First-principles data

* Ca5Ga4Ge in P4/mmm: LDA density of states within about 0.2 eV of the Fermi level 0.453 states/eV per atom
* PtBi (platinum monobismuthide) in P63/mmc, No. 194, cell parameters taken from PtSb: AM05 density of states within about 0.2 eV of the Fermi level 0.435 states/eV per atom
* ruthenium aluminum boride Ru3Al2B2 in Cmmm, No. 65: LDA density of states within about 0.2 eV of the Fermi level 0.410 states/eV per atom
* ZrFeCo4 in F-43m, -2.4% biaxial strain in the (001) plane: GAM density of states within about 0.2 eV of the Fermi level 1.064 states/eV per atom, spin polarisation near the Fermi level -66.02 %, largest spin moment on one atom 2.922 μB
* Zr4GaPbC2 in P-6m2: r2SCAN density of states within about 0.2 eV of the Fermi level 0.284 states/eV per atom
* AgTeS2 in Pmn21, No. 31, under an applied pressure of 4 GPa: PBEsol density of states within about 0.2 eV of the Fermi level 0.269 states/eV per atom
* intermetallic Mn2PtPdNi2 in P4/mmm, No. 123: MGGAC density of states within about 0.2 eV of the Fermi level 0.493 states/eV per atom, spin polarisation near the Fermi level -39.30 %, largest spin moment on one atom 3.924 μB
* intermetallic BaPd2Ga in Pmmn, No. 59: HSE06 density of states within about 0.2 eV of the Fermi level 0.315 states/eV per atom
* cobalt platinum palladium silicide CoPtPd2Si5 in P3m1, No. 156, uniaxially strained by +3% along [0001]: AM05 density of states within about 0.2 eV of the Fermi level 0.363 states/eV per atom
* Hf4C2GeZn in P-6m2, No. 187: mBEEF density of states within about 0.2 eV of the Fermi level 0.423 states/eV per atom
* intermetallic Ni5Li2Sn in I4/mmm, No. 139: r2SCAN density of states within about 0.2 eV of the Fermi level 0.534 states/eV per atom
* Zr2InN in P63/mmc, +6.75% shear strain between [0001] and [1-100]: PBEsol density of states within about 0.2 eV of the Fermi level 0.415 states/eV per atom, energy relative to the unstrained cell 22.15 meV/atom, shear stress 5.945 GPa
* titanium telluride Ti2Te3 in R-3, No. 148, biaxially strained by -1.5% in the (10-10) plane: r2SCAN density of states within about 0.2 eV of the Fermi level 0.672 states/eV per atom, energy relative to the unstrained cell 4.076 meV/atom, mean in-plane stress, positive in tension -1.770 GPa
* strontium gold boride SrAu2B2 in Fddd, No. 70: PBEsol+SOC density of states within about 0.2 eV of the Fermi level 0.380 states/eV per atom
* CuO in P42/mmc, +2.25% biaxial strain in the (110) plane, other dimensions held: PBEsol density of states within about 0.2 eV of the Fermi level 0.561 states/eV per atom, mean Fermi velocity 2.974 10⁵ m/s, energy relative to the unstrained cell 11.20 meV/atom, mean in-plane stress, positive in tension 8.288 GPa
* intermetallic Fe3Ir5CoNi in Pm, No. 6: TM (remark: doubtful: the cells may be in different spin or electronic states, so their differences needn't come from the stated change) density of states within about 0.2 eV of the Fermi level 1.074 states/eV per atom, spin polarisation near the Fermi level 0.11 %, largest spin moment on one atom 2.337 μB